DFT results

r2SCAN run on AlSnO3 in P-31m finished: total magnetic moment per atom = 0.0 μ_B/atom
r2SCAN run on GeSe2 in Fdd2, (101) surface finished: surface energy γ = 0.2 J/m2
r2SCAN run on LaMn2P2 in I4/mmm finished: formation enthalpy = -1.1 eV/atom
Boltzmann equation in r2SCAN+rVV10, with Te's mass set to 65 run on ordered ZnTe0.25S0.75 in R3m, temperature: 300, grain: 20, mass of: Te, mass: 65.0 finished: r2SCAN Boltzmann-transport lattice thermal conductivity κ_lat at 300 K, averaged over x, y and z, with the mass of one element artificially changed = 14.40 W/m·K, largest eigenvalue of κ_lat (r2SCAN, phonon BTE, T = 300 K, one element's mass altered) = 15.08 W/m·K, smallest principal component of the lattice thermal conductivity tensor at 300 K from the Boltzmann transport equation with r²SCAN and a modified mass for one element = 13.06 W/m·K, κ_lat anisotropy ratio (max/min) at 300 K from the r2SCAN phonon BTE with mass substitution on a single element = 1.15, isotopically pure average lattice thermal conductivity at 300 K (r2SCAN, BTE, one element's mass changed) = 15.02 W/m·K, average phonon linewidth-to-frequency ratio at 300 K from the r2SCAN Boltzmann transport equation with the mass of one element modified = 2.10 %
r2SCAN+rVV10 run on AgZn2AlS4 in I-42m finished: volume per atom = 20 Å3/atom
r2SCAN run on antiperovskite La3PbC, (211) slab finished: surface energy γ = 0.9 J/m2
r2SCAN run on Zr2TaTe6 in C2/m, (20-1) slab finished: surface energy γ = 0.1 J/m2
r2SCAN run on SnNbO4 in Cm finished: volume per atom = 13 Å3/atom
strained cells' stresses (r2SCAN+rVV10) run on CuGa3As2Se2 in P-4m2 finished: longitudinal elastic constant supplied to AMSET = 125 GPa
r2SCAN+rVV10 run on silicon monoselenide (SiSe) in Cmc21 finished: total magnetic moment per atom = 0.0 μ_B/atom
r2SCAN+D4 run on yttrium(III) telluride (Y2Te3) in Fddd finished: formation enthalpy = -1.7 eV/atom
r2SCAN run on ZrSnTe4 in Cmc21, (010) slab finished: surface energy γ = 0.1 J/m2
r2SCAN+rVV10 run on CaSb2Te4 in R-3m, (0001) surface finished: surface energy γ = 0.1 J/m2
r2SCAN run on Zr5N6 in C2/m, (131) slab finished: work function = 2.6 eV
r2SCAN run on Ag3Ge5P6 in I-43m finished: crystal density = 5.21 g/cm^3, decomposition energy ΔEd (compound minus competing phases) = -13 meV atom⁻¹, cohesive energy = 3.50 eV/atom
phonons at Γ and the response to a field (r2SCAN) run on SrCaPb in Pnma finished: total (electronic + ionic) dielectric constant passed to AMSET = 24.1, effective phonon energy for polar optical scattering = 14 meV